compound & space group & system & method & remark & result \\
\hline
Sr$_2$ScPd$_7$P$_3$ (strontium scandium palladium phosphide) & No. 119 & K-for-Sr substitution, 1 out of 4 & GGA-PBEsol & - & substitution energy 2.28 eV \\
Cs$_2$LaLuS$_4$ (cesium lanthanum lutetium sulfide) & No. 164 & Sr-for-La substitution, 1 out of 4 & DFT-LDA & doubtful & net magnetic moment of the simulation cell (spin only) 0.179 Bohr magnetons; largest local magnetic moment (spin contribution) 0.010 Bohr magnetons \\